Computed values

MACE-MPA-0 (machine-learned potential) run on Tl₂AsBi (space group I4̄2d, No. 122) finished: cell volume per atom = 36.3 Å3/atom
PBEsol run on Cd₃Zn₂SSe₄ (space group R3m, No. 160) finished: cell volume per atom = 25.2 Å3/atom
PET-OMat-S (machine-learned potential) run on Zr₂Ta₂NbCo (space group C2/m, No. 12) finished: cell volume per atom = 18.8 Å3/atom
PET-OMat-S (machine-learned potential) run on TiNbCo₂Cu (space group Pmc2₁, No. 26) finished: cell volume per atom = 13.8 Å3/atom